ωB97M-V//ωB97X-D3(BJ) run on product-side complex on the gas-phase ligand-exchange pathway from AlF3 + In(CH3)3 to Al(CH3)F2 + In(CH3)2F, total electron spin 0 (remark: not checked against measurements) finished: enthalpy minus the summed enthalpies of the isolated reactants, all at 298 K = -177.6 kJ mol⁻¹
ωB97M-V//ωB97X-D3(BJ) run on product complex of the gas-phase ligand exchange Ir(hfac)(CO)2 + Zn(C2H5)2 → Ir(C2H5)(CO)2 + Zn(C2H5)(hfac), singlet; hfac: hexafluoroacetylacetonate (remark: not checked against measurements) finished: enthalpy minus the summed enthalpies of the isolated reactants, all at 298 K = -56.1 kJ mol⁻¹
PBE0-D3(BJ)//ωB97X-D3(BJ) run on pre-reaction complex of the gas-phase protolysis Ta(OH)2I3 + H2O → Ta(OH)3I2 + HI, total electron spin 0 (remark: not checked against measurements) finished: enthalpy minus the summed enthalpies of the isolated reactants, all at 298 K = -60.1 kJ mol⁻¹
r²SCAN-D4//ωB97X-D3(BJ) run on reactant complex of the gas-phase ligand exchange Ni(CH2CHCH2)Cp + Al(N(CH3)2)3 → Ni(N(CH3)2)Cp + Al(CH2CHCH2)(N(CH3)2)2, total electron spin 0 (remark: not checked against measurements) finished: enthalpy minus the summed enthalpies of the isolated reactants, all at 298 K = -29.4 kJ mol⁻¹
PBE0-D3(BJ)//ωB97X-D3(BJ) run on product complex of the gas-phase silylation Ir(acac)3 + SiH4 → Ir(SiH3)(acac)2 + Hacac, singlet; Hacac: acetylacetone (enol), acac: acetylacetonate (remark: not checked against measurements) finished: enthalpy minus the summed enthalpies of the isolated reactants, all at 298 K = -32.4 kJ mol⁻¹
ωB97M-V//ωB97X-D3(BJ) run on pre-reaction complex of the gas-phase protolysis WO2(CH3O)Cl + CH3OH → WO2(CH3O)2 + HCl, total electron spin 0 (remark: not checked against measurements) finished: enthalpy minus the summed enthalpies of the isolated reactants, all at 298 K = -55.4 kJ mol⁻¹
ωB97M-V//ωB97X-D3(BJ) run on reactant complex for gas-phase abstraction from RhH(CO)4 by atomic fluorine to give Rh(CO)4 and HF, S = 1/2 (remark: not checked against measurements) finished: enthalpy minus the summed enthalpies of the isolated reactants, all at 298 K = -175.5 kJ mol⁻¹
ωB97M-V//ωB97X-D3(BJ) run on the reactant complex of the gas-phase protolysis Hf(NH2)2Cl2 + NH3 → Hf(NH2)3Cl + HCl, singlet (remark: not checked against measurements) finished: enthalpy minus the summed enthalpies of the isolated reactants, all at 298 K = -83.7 kJ mol⁻¹